DFT results

* hydroxylated wz-ZnO(0001) (5.6 μ-OH nm⁻²), surface Zn atom (bonded to 4 O; 1.3 Å below the adsorbate-free surface's top heavy atom; one of 2 alike) beside intact adsorbed AlCl3, coverage 0.92 × 10¹⁴ cm⁻²: r2SCAN+rVV10 (remark: the slab has an unscreened polarization field; partly dissociated, with a bond stretched by over 18%; at best metastable, as a reacted form is lower; a bond of the surface opens) length of the shortest zinc–oxygen bond 1.96 Å, longest Zn–O bond length 2.08 Å